At the rev-vdW-DF2 level, LiHTe (space group Pmc21) (+1.5% biaxial strain in the (100) plane) shows a volume of 23 Å³ per atom.
According to r²SCAN, the Ag-Cu-In compound Ag₁₂CuIn₃ (space group P4/mmm) (+2.4% uniaxial strain along [110]) has a volume of 18 Å³ per atom.